Calculated properties

PBEsol predicts that ordered Zr₃.₅Ti₀.₅CN (space group Imm2) has a formation enthalpy of -1.0 eV per atom. r2SCAN+D3(BJ) predicts that Sn3GeS2Se6 (space group P3m1) has a formation enthalpy of -0.4 eV per atom. r2SCAN gives VKF₂Cl₂ (space group P4/mmm) a formation enthalpy of -2.6 eV per atom. HSE06 gives K2InGaH4 (space group Amm2) a formation enthalpy of -0.2 eV per atom. rVV10 gives ordered W₀.₅Mo₀.₅S₁.₅Te₀.₅ (space group P3m1) a formation enthalpy of -0.6 eV per atom. r2SCAN predicts that ordered Ga₁.₅Al₀.₅PN (space group Pmm2) has a formation enthalpy of -0.5 eV per atom. PET-OMat-S (machine-learned potential) gives GeMo2SiSb2 (space group P-4m2) a formation enthalpy of 0.0 eV per atom. SCAN+rVV10 predicts that Al₂RuHf (space group F4̄3m) has a formation enthalpy of -0.6 eV per atom.